Computed values

crystal & space group & case & theory & remark & result \\
\hline
TiWO5 & Pm & at 7.5 GPa & DFT-r2SCAN & - & a 6.079 angstrom; length of lattice vector b 3.674 angstrom; c-axis length 7.175 angstrom; density ρ 6.465 g cm⁻³; average distance from each atom to its closest neighbor 1.849 angstrom; shortest bond length from Ti to its first coordination sphere 1.842 angstrom \\
lead titanium nitride (PbTiN₂) & P3m1 & - & PBE+D3(BJ) & - & wavenumber of the lowest-lying optical phonon at the Brillouin zone centre (negative if imaginary) 82.17 cm-1 \\
bismuth diselenide & Pa-3 & - & PET-MAD-S 1.6 (machine-learned potential) & doubtful: it includes the strain energy of another functional's geometry & relative total energy (C2/m phase taken as zero) 216.8 meV atom⁻¹ \\
TiMnO₂Br₂ & Pmm2 & -1% biaxial strain parallel to (001) & rev-vdW-DF2 & - & total magnetic moment per atom 0.83 μB per atom \\